First-principles data

| formula | space group | method | remark | result |
|---|---|---|---|---|
| rhombohedral Ca3Gd2Nb5N10 | R-3m, no. 166 | PBEsol | - | mean linear thermal expansion coefficient at room temperature (full QHA, PBEsol) 9.0 ppm/K; fraction of the positive thermal expansion canceled by negative-Grüneisen modes at room temperature (PBEsol) 0.0 % |
| CuAu-I-type MnNi | - | PBE | - | net magnetization 0.00 μ_B/atom |
| cubic Lu4Ru7Ge6 | Im-3m, no. 229 | r2SCAN | - | formation energy from the elements -0.65 eV/atom |
| orthorhombic Ba2Fe6Cu3As7 | Imm2, no. 44 | r2SCAN | - | D_calc 6.34 g/cm³; energy relative to the most stable decomposition products 62 meV/atom; atomization energy per atom 3.90 eV/atom; D(EF) 0.50 per eV per atom |
| ZnMn3F8 | C222 | r2SCAN+U+rVV10 | the magnetic order is undecided | net magnetization 0.42 μ_B/atom |
| hexagonal NaAc3SnS7 | P63, no. 173 | r2SCANh | - | cell volume per atom 25.8 A^3/atom |
| rhombohedral Th2PaTc2 | R-3, no. 148 | r2SCAN | - | net magnetization 0.00 μ_B/atom |
| orthorhombic SrFeON | I212121, no. 24 | r2SCAN | - | largest atom-resolved magnetic moment 3.30 μ_B; net magnetization 0.00 T; ferromagnetic stabilization energy relative to the lowest competing magnetic order -532 meV per magnetic atom |